Computed values

compound	symmetry	functional	remark	result
LaCr3(BO3)4	R32	HSE	-	calculated minimum direct band gap 4.70 eV
Ba2La2MnW2O12	R-3m	HSE	-	calculated minimum direct band gap 2.49 eV; calculated energy gap including spin-orbit interaction 2.46 eV
magnesium ferrite (MgFe2O4)	Fd-3m	HSE	-	calculated minimum direct band gap 2.93 eV
barium titanium nitride (BaTiN2)	P4/nmm	HSE	-	calculated minimum direct band gap 1.99 eV; calculated energy gap including spin-orbit interaction 1.74 eV
thallium aluminum bromide (Tl3AlBr6)	Cmc21	r2SCAN+rVV10	-	calculated minimum direct band gap 3.52 eV; calculated energy gap including spin-orbit interaction 3.17 eV
cesium potassium chromium bromide (Cs3KCr2Br9)	P-3m1	HSE	-	calculated minimum direct band gap 0.45 eV
Ag2H2P2O7	Fddd	HSE	-	calculated minimum direct band gap 4.02 eV; calculated energy gap including spin-orbit interaction 3.97 eV
potassium samarium thorium selenide (K3Sm3ThSe8)	R-3m	HSE	4f levels left out	calculated minimum direct band gap 2.74 eV; calculated energy gap including spin-orbit interaction 2.59 eV; calculated SOC-corrected minimum direct gap 2.59 eV